DFT results

Task: estimate the r²SCAN result for NaPO3NH3 (P63).
Answer: pressure derivative of the highest mode frequency -4.8 cm-1/GPa, mode Grüneisen parameter of the highest-frequency phonon -0.06, minimum mode Grüneisen parameter for frequencies at or above 50 cm-1 -0.13 and B 41 GPa

Task: estimate the r²SCAN result for Ta3O6N (Cm, no. 8).
Answer: pressure derivative of the highest mode frequency 5.6 cm-1/GPa, mode Grüneisen parameter of the highest-frequency phonon 1.16 and B 215 GPa